formula, system, method, remark, arithmetic mean of the Voigt and Reuss bulk moduli [GPa], "isotropic aggregate shear modulus, (G_V + G_R)/2 [GPa]"
polar Pca2₁ ZrO₂ containing Pb on 3.12% of cation sites together with compensating O-site vacancies on 1.56% of O sites, "no applied stress, one SQS realization with cell contents Zr₃₁PbO₆₃", DFT (r2SCAN), not checked against measurements, 192, 100
"polar orthorhombic (Pca2_1) HfO₂, Si on 6.25% of cation sites, uncompensated O vacancies on 3.12% of O sites", "no applied stress, one SQS realization with cell contents Hf₃₀Si₂O₆₂", DFT (PBEsol), not checked against measurements, 210, 99
monoclinic (P21/c) HfO2 with Si on 3.12% of the cation sites and Sn on 3.12% of the cation sites, "stress-free, one quasi-random Hf30SiSnO64 cell", r2SCAN+rVV10, not checked against measurements, 196, 92
polar Pca2₁ HfO₂ containing Eu on 6.25% of cation sites together with compensating O-site vacancies on 1.56% of O sites, "no applied stress, one SQS realization with cell contents Hf₃₀Eu₂O₆₃", DFT (PBEsol), not checked against measurements, 209, 102
P21/c HfO₂ with 6.25% of the cations replaced by Mg and 12.5% by Ta, "no applied stress, one SQS realization with cell contents Hf₂₆Ta₄Mg₂O₆₄", r2SCAN+rVV10, not checked against measurements, 187, 100
Ni-doped tetragonal (P42/nmc) HfO₂ with Ni on 6.25% of cation sites and compensating vacancies on 3.12% of O sites, "no applied stress, one SQS realization with cell contents Hf₃₀Ni₂O₆₂", r2SCAN+rVV10, "not checked against measurements; the tetragonal cell is distorted, and is tetragonal only on average", 189, 79
"monoclinic (P21/c) HfO2 with La on 6.25% of the cation sites, Ce on 3.12% of the cation sites and compensating vacancies on 1.56% of the O sites", "stress-free, one quasi-random Hf29La2CeO63 cell", r2SCAN+rVV10, not checked against measurements, 168, 94
Er-doped monoclinic HfO₂ (P21/c) with Er on 6.25% of cation sites and charge-compensating vacancies on 1.56% of O sites, "no applied stress, one SQS realization with cell contents Hf₃₀Er₂O₆₃", r2SCAN+rVV10, not checked against measurements, 198, 98